Formula & Symmetry & System & Functional & Result \\
\hline
CdCr2Te3 & I-4m2 & (001) surface & r2SCAN+rVV10 & WF 5.0 eV \\
Rh2WO6 & P321 & - & r2SCAN+U & density 8.41 g/cc; energy relative to the most stable decomposition products 17 meV per atom \\
TiTe & P4/nmm & - & r2SCAN+D4 & total magnetic moment per atom 0.0 μB per atom \\
La2Bi4O9 & C2 & - & r2SCANh & calculated band-gap energy 2.6 eV \\
ScHf2TaO8 & Immm & (100) face & r2SCAN & surface formation energy 1.1 J m-2 \\
Sc2Mg12N3 & R-3m & - & PBEsol & total magnetic moment per atom 0.0 μB per atom \\
Cs3TaNb2O6F6 & Pc & - & r2SCAN & formation energy -3.2 eV/atom \\
Cu3TaO4 & I23 & - & Meep, on r2SCAN+U with the gap of HSE06 & wire-grid polarizer extinction ratio at 193 nm 23.0 dB; wire-grid transmission for the passed polarisation at 193 nm 30 % \\